Computed values

cubic silver(I) phosphide (Pm-3m) by HISS (remark: without LO-TO splitting) -> highest zone-center phonon frequency 359 cm⁻¹
hexagonal V2CrP6 (P6/mmm) by TM -> density of states within about 0.2 eV of the Fermi level 0.926 states/eV per atom
cubic RhIn2 (Fm-3m) by HSE06 hybrid DFT -> volume 21.0 Å³ per atom
orthorhombic Ti2Co7 (Fmmm) by SevenNet-l3i5 (machine-learned potential) -> lowest optical phonon at the zone centre (negative if imaginary) 83.84 cm⁻¹
tetragonal TaVIr2 (I4/mmm) by RPA@r²SCAN -> energy relative to the P4/mmm order with 0% unlike pairs -9.540 meV/atom
VTaNbN3 (P3m1) by GGA-PBEsol -> density of states within about 0.2 eV of the Fermi level 0.594 states/eV per atom
rhombohedral La2GaTe (R-3m) by HSE06 hybrid DFT (remark: without LO-TO splitting) -> highest zone-center phonon frequency 163 cm⁻¹
Hf3Ti2Se9Te (P3m1), at 4.5 GPa by HSE06 hybrid DFT -> density of states within about 0.4 eV of the Fermi level 0.148 states/eV per atom